GdI3 (R-3): calculated and measured properties

### Formation energy
| source | value | notes |
|---|---|---|
| r2SCAN+rVV10 | -1.594 eV/atom | calculated |
| measured | -618 kJ/mol, or -1.6 eV/atom | formation enthalpy, hexagonal |
| measured | -594 kJ/mol, or -1.54 eV/atom | formation enthalpy, 298 K |